DFT results

r2SCAN+rVV10 run on BaTl4As2 (space group Cmmm, #65) finished: bandwidth of hyperbolic dispersion = 0.00 eV, chroma √(a*² + b*²) = 5, lightness L* = 80, a* value = -4, CIELAB yellow-blue coordinate b* = 4, plasma energy (minimum over polarisation directions) = 3.06 eV
DFT-r2SCAN run on Pd2Te (space group Fm-3m, #225) finished: bandwidth of hyperbolic dispersion = 0.00 eV, chroma √(a*² + b*²) = 24, lightness L* = 60, a* value = 23, CIELAB yellow-blue coordinate b* = -1, plasma energy (minimum over polarisation directions) = 6.18 eV
r2SCAN+rVV10 run on In4Sn (space group R-3m, #166) finished: bandwidth of hyperbolic dispersion = 0.00 eV, chroma √(a*² + b*²) = 0.00, lightness L* = 97, a* value = 0.00, CIELAB yellow-blue coordinate b* = 0.00, plasma energy (minimum over polarisation directions) = 8.92 eV
DFT-r2SCAN run on YAsS (space group P4/nmm) finished: bandwidth of hyperbolic dispersion = 0.93 eV, chroma √(a*² + b*²) = 27, lightness L* = 73, a* value = 9, CIELAB yellow-blue coordinate b* = 26, plasma energy (minimum over polarisation directions) = 0.38 eV
r2SCAN+rVV10 run on BaZr2S3 (space group P-3m1) finished: bandwidth of hyperbolic dispersion = 0.20 eV, chroma √(a*² + b*²) = 25, lightness L* = 83, a* value = -8, CIELAB yellow-blue coordinate b* = 23, plasma energy (minimum over polarisation directions) = 3.46 eV
r2SCAN+rVV10 run on CaInSn3Sb3 (space group Pm-3m, #221) finished: bandwidth of hyperbolic dispersion = 0.00 eV, chroma √(a*² + b*²) = 5, lightness L* = 91, a* value = 0.00, CIELAB yellow-blue coordinate b* = 5, plasma energy (minimum over polarisation directions) = 5.89 eV
DFT-r2SCAN run on CaNiIn2 (space group Cmcm) finished: bandwidth of hyperbolic dispersion = 0.00 eV, chroma √(a*² + b*²) = 3, lightness L* = 77, a* value = -1, CIELAB yellow-blue coordinate b* = -3, plasma energy (minimum over polarisation directions) = 3.68 eV
DFT-r2SCAN run on α-titanium aluminum carbide 312 finished: bandwidth of hyperbolic dispersion = 0.00 eV, chroma √(a*² + b*²) = 3, lightness L* = 74, a* value = 2, CIELAB yellow-blue coordinate b* = -3, plasma energy (minimum over polarisation directions) = 1.70 eV
DFT-r2SCAN run on CaZrS2 (space group R-3m, #166) finished: bandwidth of hyperbolic dispersion = 0.83 eV, chroma √(a*² + b*²) = 20, lightness L* = 77, a* value = -2, CIELAB yellow-blue coordinate b* = 20, plasma energy (minimum over polarisation directions) = 2.78 eV
DFT-r2SCAN run on Na3RhSi (space group P4/mmm, #123) finished: bandwidth of hyperbolic dispersion = 0.00 eV, chroma √(a*² + b*²) = 1, lightness L* = 77, a* value = 0.00, CIELAB yellow-blue coordinate b* = -1, plasma energy (minimum over polarisation directions) = 1.37 eV
r2SCAN+rVV10 run on CuTiS2 (space group R3m, #160) finished: bandwidth of hyperbolic dispersion = 0.21 eV, chroma √(a*² + b*²) = 9, lightness L* = 62, a* value = 9, CIELAB yellow-blue coordinate b* = 2, plasma energy (minimum over polarisation directions) = 2.27 eV
r2SCAN+rVV10 run on Ta2Si2C3P2 (space group P-3m1, #164) finished: bandwidth of hyperbolic dispersion = 0.00 eV, chroma √(a*² + b*²) = 4, lightness L* = 70, a* value = 2, CIELAB yellow-blue coordinate b* = 3, plasma energy (minimum over polarisation directions) = 0.73 eV
DFT-r2SCAN run on CaZn (space group Cmcm, #63) finished: bandwidth of hyperbolic dispersion = 0.00 eV, chroma √(a*² + b*²) = 5, lightness L* = 88, a* value = 0.00, CIELAB yellow-blue coordinate b* = 5, plasma energy (minimum over polarisation directions) = 3.72 eV
DFT-r2SCAN run on Li4Y3Si4 (space group Immm) finished: bandwidth of hyperbolic dispersion = 0.00 eV, chroma √(a*² + b*²) = 3, lightness L* = 74, a* value = 3, CIELAB yellow-blue coordinate b* = 1, plasma energy (minimum over polarisation directions) = 2.09 eV
DFT-r2SCAN run on VWP2 (space group P-3m1, #164) finished: bandwidth of hyperbolic dispersion = 0.00 eV, chroma √(a*² + b*²) = 4, lightness L* = 77, a* value = -1, CIELAB yellow-blue coordinate b* = 4, plasma energy (minimum over polarisation directions) = 3.85 eV
DFT-r2SCAN run on BaCd2Pb2 (space group I4/mmm) finished: bandwidth of hyperbolic dispersion = 0.00 eV, chroma √(a*² + b*²) = 2, lightness L* = 80, a* value = -1, CIELAB yellow-blue coordinate b* = 1, plasma energy (minimum over polarisation directions) = 3.58 eV
DFT-r2SCAN run on CuNiS4 (space group P21/c) finished: bandwidth of hyperbolic dispersion = 0.00 eV, chroma √(a*² + b*²) = 11, lightness L* = 56, a* value = 5, CIELAB yellow-blue coordinate b* = -10, flat-surface solar absorptance = 65 %
DFT-r2SCAN run on Mg3Au2 (space group P4/mbm, #127) finished: bandwidth of hyperbolic dispersion = 0.00 eV, chroma √(a*² + b*²) = 3, lightness L* = 94, a* value = 1, CIELAB yellow-blue coordinate b* = 3, plasma energy (minimum over polarisation directions) = 6.64 eV
DFT-r2SCAN run on MgZn7 (space group P-6m2) finished: bandwidth of hyperbolic dispersion = 0.00 eV, chroma √(a*² + b*²) = 1, lightness L* = 94, a* value = 0.00, CIELAB yellow-blue coordinate b* = -1, plasma energy (minimum over polarisation directions) = 7.07 eV
DFT-r2SCAN run on CaCu3Zn2 (space group Amm2, #38) finished: bandwidth of hyperbolic dispersion = 0.00 eV, chroma √(a*² + b*²) = 17, lightness L* = 89, a* value = -1, CIELAB yellow-blue coordinate b* = 17, plasma energy (minimum over polarisation directions) = 5.83 eV
DFT-r2SCAN run on ullmannite (nickel antimony sulfide) finished: bandwidth of hyperbolic dispersion = 0.00 eV, lightness L* = 72, CIELAB yellow-blue coordinate b* = -6, plasma energy (minimum over polarisation directions) = 2.47 eV, luminous transmittance in daylight (200 nm film) = 0.0 %
DFT-r2SCAN run on YNiP (space group I4_1md, #109) finished: bandwidth of hyperbolic dispersion = 0.00 eV, chroma √(a*² + b*²) = 15, lightness L* = 71, a* value = 0.00, CIELAB yellow-blue coordinate b* = 15, plasma energy (minimum over polarisation directions) = 3.18 eV
r2SCAN+rVV10 run on Zr2CuSb3 (space group P-4m2, #115) finished: bandwidth of hyperbolic dispersion = 0.05 eV, chroma √(a*² + b*²) = 2, lightness L* = 71, a* value = 2, CIELAB yellow-blue coordinate b* = 0.00, plasma energy (minimum over polarisation directions) = 1.84 eV
DFT-r2SCAN run on Y2SnSe (space group R-3m, #166) finished: bandwidth of hyperbolic dispersion = 0.00 eV, chroma √(a*² + b*²) = 3, lightness L* = 69, a* value = 0.00, CIELAB yellow-blue coordinate b* = 3, plasma energy (minimum over polarisation directions) = 2.22 eV
DFT-r2SCAN run on Mg3Cd (space group I4/mmm) finished: bandwidth of hyperbolic dispersion = 0.00 eV, chroma √(a*² + b*²) = 0.00, lightness L* = 95, a* value = 0.00, CIELAB yellow-blue coordinate b* = 0.00, plasma energy (minimum over polarisation directions) = 8.00 eV
DFT-r2SCAN run on SrCa3Pd (space group Aem2, #39) finished: bandwidth of hyperbolic dispersion = 0.00 eV, chroma √(a*² + b*²) = 17, lightness L* = 86, a* value = -1, CIELAB yellow-blue coordinate b* = 17, plasma energy (minimum over polarisation directions) = 1.86 eV
DFT-r2SCAN run on Mg6SbP2 (space group Immm) finished: bandwidth of hyperbolic dispersion = 0.66 eV, chroma √(a*² + b*²) = 9, lightness L* = 71, a* value = -4, CIELAB yellow-blue coordinate b* = 8, plasma energy (minimum over polarisation directions) = 2.45 eV
r2SCAN+rVV10 run on HfTiCCl2 (space group P-3m1, #164) finished: bandwidth of hyperbolic dispersion = 0.82 eV, chroma √(a*² + b*²) = 25, lightness L* = 63, a* value = 13, CIELAB yellow-blue coordinate b* = 21, plasma energy (minimum over polarisation directions) = 0.15 eV
DFT-r2SCAN run on Zr6NiTe2 (space group P-62m, #189) finished: bandwidth of hyperbolic dispersion = 0.00 eV, chroma √(a*² + b*²) = 6, lightness L* = 78, a* value = -1, CIELAB yellow-blue coordinate b* = 6, plasma energy (minimum over polarisation directions) = 1.04 eV
DFT-r2SCAN run on Au2Zn2Sn (space group I4/mmm, #139) finished: bandwidth of hyperbolic dispersion = 0.00 eV, chroma √(a*² + b*²) = 0.00, lightness L* = 88, a* value = 0.00, CIELAB yellow-blue coordinate b* = 0.00, plasma energy (minimum over polarisation directions) = 5.12 eV
DFT-r2SCAN run on SrPtSn (space group Pnma, #62) finished: bandwidth of hyperbolic dispersion = 0.00 eV, chroma √(a*² + b*²) = 9, lightness L* = 71, a* value = 9, CIELAB yellow-blue coordinate b* = 1, plasma energy (minimum over polarisation directions) = 2.85 eV
DFT-r2SCAN run on YBiTe8 (space group P4mm, #99) finished: bandwidth of hyperbolic dispersion = 1.20 eV, chroma √(a*² + b*²) = 1, lightness L* = 82, a* value = 1, CIELAB yellow-blue coordinate b* = 1, plasma energy (minimum over polarisation directions) = 0.21 eV